DFT results

| compound | space group | system | method | remark | result |
|---|---|---|---|---|---|
| KLaSn2O6 | P4/mmm | +0.5% biaxial strain in the (001) plane | PBE | doubtful | reciprocal of the direction-averaged inverse hole effective mass 1.978 mₑ |
| TaScSrBaO6 | No. 131 | - | PBEsol | doubtful | reciprocal of the direction-averaged inverse hole effective mass 1.253 mₑ |
| Zn2Cd4S3Se3 | No. 156 | - | PBEsol | - | reciprocal of the direction-averaged inverse hole effective mass 0.272 mₑ; Hill shear modulus 19.09 GPa; isotropic Young's modulus in the Voigt–Reuss–Hill (VRH) scheme 51.73 GPa; elastic stiffness c11 82.75 GPa; elastic stiffness c12 47.32 GPa |
| GeSc4Te7 | No. 164 | - | LDA | - | reciprocal of the direction-averaged inverse hole effective mass 0.393 mₑ |
| Sn2MgTeO6 | No. 225 | - | TPSS | - | reciprocal of the direction-averaged inverse hole effective mass 0.544 mₑ |
| orthorhombic tridymite (SiO2) | No. 20 | - | SCAN | doubtful | reciprocal of the direction-averaged inverse hole effective mass 2.422 mₑ |
| ordered Ga0.5Al0.5As | No. 156 | at 2 GPa | PBE+D4 | - | reciprocal of the direction-averaged inverse hole effective mass 0.161 mₑ |
| thorianite (ThO2) | - | +2% equibiaxial strain in (001) | PBEsol+D3(BJ)-ATM | - | reciprocal of the direction-averaged inverse hole effective mass 1.251 mₑ; strain energy 14.54 meV per atom; mean in-plane normal stress in the tension-positive convention 8.086 GPa |